Simulation summary

Within DD-r2SCAN, Y on Ge's site in alpha-quartz GeO2 [P3121] (net spin 2 μB at charge +1 and 1 μB at charge 0) (remark: it has rearranged away from the named sites; the same atoms are lower as another defect; the spin is unsure; one vibration describes it poorly; such values missed their lab check) is found to have a Huang Rhys factor (charge +1, from the geometry of charge 0) of 82, an effective phonon energy (charge +1, along the +1/0 configuration coordinate) of 16 meV, a Huang Rhys factor (charge 0, from the geometry of charge +1) of 99, an effective phonon energy (charge 0, along the +1/0 configuration coordinate) of 18 meV, an emission width at 0 K (electron capture at charge +1) of 0.45 eV and an emission width at 0 K (hole capture at charge 0) of 0.43 eV.